We ran r2SCAN meta-GGA on LiGaSeS (Cc) and found that its effective mass m_n* for electrons 10° away from the c axis is 0.33 mₑ, its electron mass parallel to the b-axis is 0.35 mₑ and its electron mass in a direction 10° away from the perpendicular to the b–c plane is 0.37 mₑ.

When Cs4EuBr6 (R-3c) is calculated with r2SCAN+rVV10, the net magnetization is 0.18 T.

When Rb3Sr2CaCl9 (P-3m1) is calculated with r2SCAN+rVV10, the energy above the convex hull is 74 meV/atom, the E_coh is 3.96 eV/atom and the ρ_calc is 2.61 g/cc.

When Sc5Zr3N8 (R-3m) is calculated with r2SCAN meta-GGA, the ΔH_f is -2.13 eV/atom.